Computed values

Ru [P63/mmc], atomic P adsorbate on the (0001)-oriented surface, unreconstructed vicinal (01-19) surface, close-packed A-type step (square microfacet), alternating A and B steps, average terrace width 10.5 Å, one P per 8.1 Å of step length, P in an fcc hollow site at the step, bound to 1 step-edge and 2 terrace Ru atoms; GGA-PBEsol; height relative to the unrelaxed step edge: 1.71 angstrom; Δx from the unrelaxed step edge (+x towards the lower terrace): -1.54 angstrom; nearest P–Ru separation: 2.31 angstrom
Cu [Fm-3m], Co solute atom at the (111) surface, unreconstructed vicinal (557), A-type steps, 12.4 Å terraces, Co substituting for a step-edge Cu atom, one per 7.6 Å of step length; GGA-PBEsol; height relative to the unrelaxed step edge: -0.18 angstrom; Δx from the unrelaxed step edge (+x towards the lower terrace): -0.14 angstrom; nearest Co–Cu separation: 2.39 angstrom
Al [Fm-3m], atomic F adsorbate on the (111)-oriented surface, step-bound F* with 2 Al of the edge row in its first shell, 1 F* per 8.5 Å of close-packed B step (triangular microfacet), unreconstructed vicinal (332), 13.1 Å terraces; GGA-PBEsol; height relative to the unrelaxed step edge: 0.96 angstrom; Δx from the unrelaxed step edge (+x towards the lower terrace): 0.55 angstrom; nearest F–Al separation: 1.91 angstrom
W [Im-3m], atomic C adsorbate on the (110)-oriented surface, unreconstructed vicinal (5 4 -1) surface, steps along [1-11], terrace width 11.6 Å, one C per 8.2 Å of step length, C at a step site, bound to 1 step-edge and 2 terrace W atoms; GGA-PBEsol; height relative to the unrelaxed step edge: 0.99 angstrom; Δx from the unrelaxed step edge (+x towards the lower terrace): -1.34 angstrom; nearest C–W separation: 1.99 angstrom